Calculated properties

Pr3Si2O7Cl3 (P21) by r²SCAN => optical permittivity ε_opt 3.57, ionic part of the relative permittivity 8.96, index of refraction (n) 1.89, optical birefringence 0.034, below-bandgap Fresnel reflectance 0.095, electronic dipole polarizability 26.5 Å³ per formula unit
Rb2Bi2Se3O9F2 (Cm) by HSE => optical permittivity ε_opt 3.41, index of refraction (n) 1.85, optical birefringence 0.116, below-bandgap Fresnel reflectance 0.088, electronic dipole polarizability 32.3 Å³ per formula unit
ZnCaO2 (Pnma) by r²SCAN => optical permittivity ε_opt 4.02, ionic part of the relative permittivity 15.9, index of refraction (n) 2.01, optical birefringence 0.015, below-bandgap Fresnel reflectance 0.112, electronic dipole polarizability 5.70 Å³ per formula unit
WNa3O4Cl (P4/nmm) by r²SCAN => optical permittivity ε_opt 2.54, ionic part of the relative permittivity 3.15, index of refraction (n) 1.59, optical birefringence 0.001, below-bandgap Fresnel reflectance 0.052, electronic dipole polarizability 12.0 Å³ per formula unit
InRh5S8 (F-43m) by HSE => optical permittivity ε_opt 13.7, index of refraction (n) 3.70, optical birefringence 0.000, below-bandgap Fresnel reflectance 0.330, electronic dipole polarizability 49.0 Å³ per formula unit
SnCa3F2 (Cmcm) by r²SCAN => optical permittivity ε_opt 9.12, ionic part of the relative permittivity 12.5, index of refraction (n) 3.02, optical birefringence 0.576, below-bandgap Fresnel reflectance 0.253, electronic dipole polarizability 23.9 Å³ per formula unit
SrZnSn(PO4)2 (P-1) by HSE => optical permittivity ε_opt 2.98, index of refraction (n) 1.73, optical birefringence 0.063, below-bandgap Fresnel reflectance 0.071, electronic dipole polarizability 17.7 Å³ per formula unit
ZnMnF4 (Pnc2) by r2SCAN+U and HSE06 => optical permittivity ε_opt 2.31, ionic part of the relative permittivity 5.89, index of refraction (n) 1.52, optical birefringence 0.014, below-bandgap Fresnel reflectance 0.043, electronic dipole polarizability 5.29 Å³ per formula unit
Bi3NF6 (Pbcm) by HSE => optical permittivity ε_opt 3.73, index of refraction (n) 1.93, optical birefringence 0.138, below-bandgap Fresnel reflectance 0.101, electronic dipole polarizability 17.5 Å³ per formula unit
Cr3AlZn2Se8 (R-3m) by r2SCAN and PBEsol+U => optical permittivity ε_opt 10.9, ionic part of the relative permittivity 3.04, index of refraction (n) 3.30, optical birefringence 0.064, below-bandgap Fresnel reflectance 0.286, electronic dipole polarizability 53.7 Å³ per formula unit
WCoCa2O6 (P2_1/c) by r2SCAN+U and HSE06 => optical permittivity ε_opt 4.39, ionic part of the relative permittivity 15.3, index of refraction (n) 2.10, optical birefringence 0.031, below-bandgap Fresnel reflectance 0.125, electronic dipole polarizability 14.8 Å³ per formula unit
Ba2Ag5BiS6 (C2/m) by HSE => optical permittivity ε_opt 7.13, index of refraction (n) 2.67, optical birefringence 0.226, below-bandgap Fresnel reflectance 0.207, electronic dipole polarizability 53.2 Å³ per formula unit
VMnSb2O8 (Cmmm) by HSE => optical permittivity ε_opt 4.45, index of refraction (n) 2.11, optical birefringence 0.247, below-bandgap Fresnel reflectance 0.127, electronic dipole polarizability 17.1 Å³ per formula unit
Nb3O7F (Cm) by HSE => optical permittivity ε_opt 4.64, index of refraction (n) 2.15, optical birefringence 0.145, below-bandgap Fresnel reflectance 0.134, electronic dipole polarizability 17.7 Å³ per formula unit
Eu2Mg3H10 (C2/m) by HSE => optical permittivity ε_opt 4.62, index of refraction (n) 2.15, optical birefringence 0.034, below-bandgap Fresnel reflectance 0.133, electronic dipole polarizability 21.6 Å³ per formula unit
BaCrAs2O8 (C2/m) by r2SCAN+U and HSE06 => optical permittivity ε_opt 3.72, ionic part of the relative permittivity 9.65, index of refraction (n) 1.93, optical birefringence 0.218, below-bandgap Fresnel reflectance 0.101, electronic dipole polarizability 19.3 Å³ per formula unit